First-principles data

Within r2SCAN+rVV10, single potassium adatom on suspended monolayer MoSe2 (1H polytype) without defects (remark: not checked against measurements) is found to have a barrier to pass through the sheet from where it lands of 8.01 eV.

Within RPBE on r2SCAN+rVV10 geometries, one Mo atom on free-standing pristine monolayer 1H-WSe2, at 6% biaxial tension (remark: not checked against measurements; may not be converged; a trap on the path costs more to leave; this method shows no barrier at that structure) is found to have a barrier to pass through the sheet from where it lands of -0.01 eV.

lone rhenium adatom on suspended monolayer graphene with a subnanometre pore of one missing C6 ring, its 6 rim atoms replaced by nitrogen was studied in r2SCAN+rVV10 (remark: not checked against measurements; the atom falls into the opening, which then holds it; leaving the opening costs more), where its barrier to pass through the sheet from where it lands equals 0.00 eV.

Within rev-vdW-DF2, single yttrium adatom on suspended monolayer NbS2 (1H polytype) without defects (remark: not checked against measurements) is found to have a barrier to pass through the sheet from where it lands of 4.56 eV.

Within RPBE on r2SCAN+rVV10 geometries, one In atom on free-standing graphene with a divacancy whose 4 rim atoms are each terminated by one H (remark: not checked against measurements) is found to have a barrier to pass through the sheet from where it lands of 3.25 eV.

Within rev-vdW-DF2 on r2SCAN+rVV10 geometries, one Ni adatom on freestanding perfect 1H-WSe2 monolayer with the in-plane lattice expanded by 4% biaxially (remark: not checked against measurements) is found to have a barrier to pass through the sheet from where it lands of 0.89 eV.

one Pd atom adsorbed on 2% biaxially tensile-strained free-standing pristine monolayer h-BN was studied in rev-vdW-DF2 on r2SCAN+rVV10 geometries (remark: not checked against measurements), where its barrier to pass through the sheet from where it lands equals 6.80 eV.

Within rev-vdW-DF2 on r2SCAN+rVV10 geometries, lone Al adatom on a suspended 1H-MoS2 sheet, one layer thick, strained 4% in biaxial tension, with two nearest S vacancies on opposite surfaces (remark: not checked against measurements) is found to have a barrier to pass through the sheet from where it lands of 1.73 eV.

Within r2SCAN+rVV10, Li adatom on freestanding O-doped divacancy graphene with 4 O atoms substituted at the vacancy edge (remark: not checked against measurements; the atom falls into the opening, which then holds it; leaving the opening costs more) is found to have a barrier to pass through the sheet from where it lands of 0.00 eV.

single Pd atom on freestanding 1H-NbS2 monolayer with an S divacancy formed by removing the top and bottom S atoms of one column was studied in RPBE on rev-vdW-DF2 geometries (remark: not checked against measurements), where its barrier to pass through the sheet from where it lands equals 1.59 eV.

one Sn atom on free-standing monolayer 1T-HfSe2 with one Se vacancy in the upper face was studied in RPBE on r2SCAN+rVV10 geometries (remark: not checked against measurements; assumes that the spin changes freely), where its barrier to pass through the sheet from where it lands (from above) equals 3.16 eV and its barrier to pass through the sheet from where it lands (from below) equals 2.10 eV.

Within r2SCAN+rVV10, single niobium atom on free-standing graphene with a four-atom vacancy centred on one C with its three neighbours, its 6 edge atoms each bonded to one H (remark: not checked against measurements; leaving the opening costs more) is found to have a barrier to pass through the sheet from where it lands of 0.24 eV.

Within rev-vdW-DF2 on r2SCAN+rVV10 geometries, Bi single atom on defective free-standing 1H-WS2 monolayer with a four-atom vacancy (1 W + 3 neighbouring S) cut from the upper side (remark: not checked against measurements) is found to have a barrier to pass through the sheet from where it lands (from above) of 1.73 eV and a barrier to pass through the sheet from where it lands (from below) of 1.66 eV.

Within rev-vdW-DF2 on r2SCAN+rVV10 geometries, Sr single atom on defective free-standing 1H-MoS2 monolayer with a four-atom vacancy (1 Mo + 3 neighbouring S) cut from the upper side (remark: not checked against measurements; leaving the opening costs more) is found to have a barrier to pass through the sheet from where it lands (from above) of 2.04 eV and a barrier to pass through the sheet from where it lands (from below) of 2.11 eV.

Within r2SCAN+rVV10, one Ir atom on free-standing monolayer h-BN with a single B vacancy, at 2% biaxial tension (remark: not checked against measurements; leaving the opening costs more) is found to have a barrier to pass through the sheet from where it lands of 1.69 eV.

Within HSE06+rVV10 on r2SCAN+rVV10 geometries, one Ta atom on suspended single-layer 1T-PtSe2 with a closest-spaced pair of V_Se, one per face (remark: not checked against measurements; a trap on the path costs more to leave) is found to have a barrier to pass through the sheet from where it lands of 0.94 eV.

an isolated Ag atom on suspended single-layer h-BN containing a V_B, strained 6% biaxially in tension was studied in rev-vdW-DF2 on r2SCAN+rVV10 geometries (remark: not checked against measurements; leaving the opening costs more), where its barrier to pass through the sheet from where it lands equals 0.68 eV.

Within rev-vdW-DF2 on r2SCAN+rVV10 geometries, lone Y atom on a substrate-free pristine 1T-HfSe2 single layer (remark: not checked against measurements; may not be converged; assumes that the spin changes freely) is found to have a barrier to pass through the sheet from where it lands of 2.43 eV.

lone Fe atom on a substrate-free pristine 1T-HfSe2 single layer was studied in rev-vdW-DF2 on r2SCAN+rVV10 geometries (remark: not checked against measurements), where its barrier to pass through the sheet from where it lands equals 1.93 eV.

Within r2SCAN+rVV10, individual Ag atom on a free-standing 1H-MoSe2 membrane with a hole of one Mo atom and the six Se atoms bonded to it (remark: not checked against measurements; the empty opening is metastable; the atom falls into the opening, which then holds it; leaving the opening costs more) is found to have a barrier to pass through the sheet from where it lands of 0.00 eV.

Within rev-vdW-DF2 on r2SCAN+rVV10 geometries, one Ir atom on suspended single-layer 1H-WS2 containing one W vacancy (remark: not checked against measurements; a lower path may be missing; leaving the opening costs more) is found to have a barrier to pass through the sheet from where it lands of 0.27 eV.

lone sodium adatom on suspended monolayer graphene with a subnanometre pore of one missing C6 ring, its 6 rim atoms replaced by nitrogen was studied in r2SCAN+rVV10 (remark: not checked against measurements; the atom falls into the opening, which then holds it; leaving the opening costs more), where its barrier to pass through the sheet from where it lands equals 0.00 eV.

lone antimony adatom on suspended monolayer 1H-MoS2 with one oxygen dopant replacing an S atom of the upper face was studied in HSE06+rVV10 on r2SCAN+rVV10 geometries (remark: not checked against measurements; assumes that the spin changes freely), where its barrier to pass through the sheet from where it lands (from above) equals 5.47 eV and its barrier to pass through the sheet from where it lands (from below) equals 5.33 eV.

one Zn atom on suspended single-layer 1T-SnS2 with a closest-spaced pair of V_S, one per face was studied in RPBE on r2SCAN+rVV10 geometries (remark: not checked against measurements), where its barrier to pass through the sheet from where it lands equals 0.71 eV.